{"compound": "tetragonal In4AlP4Sb", "space_group": "I-4", "method": "PBEsol", "remark": "without LO-TO splitting", "top optical phonon [cm⁻¹]": 398}
{"compound": "WTi3O8", "space_group": "Cmmm", "system": "neutral O vacancy (site 1 of 3), 24-atom cell", "method": "PBE", "remark": "doubtful", "density of states within about 0.4 eV of the Fermi level [states/eV per atom]": 0.376, "spin polarisation near the Fermi level [%]": 1.80}
{"compound": "monoclinic Nb3CN2", "space_group": "C2/m", "system": "(100) surface, 14.1 Å film", "method": "PBEsol", "work function [eV]": 3.88}
{"compound": "monoclinic In3GaAlP2As3", "space_group": "Cm", "method": "PET-OMAD-S (machine-learned potential)", "energy of formation [eV per atom]": -0.27}
{"compound": "monoclinic intermetallic SrGa2Al2", "space_group": "C2/m", "method": "PBEsol", "computed band gap [eV]": 0.00}
{"compound": "Co2CuAl", "space_group": "C2/c", "system": "(001) surface, 8.3 Å film", "method": "optB86b-vdW", "work function [eV]": 4.88}
{"compound": "Heusler TiFe2Sn", "method": "PBE", "density of states within about 0.4 eV of the Fermi level [states/eV per atom]": 0.371}
{"compound": "tetragonal ordered Sr0.5Ca0.5", "space_group": "P4/mmm", "method": "PET-OMAD-S+D3(BJ) (machine-learned potential)", "volume [Å³ per atom]": 43.0}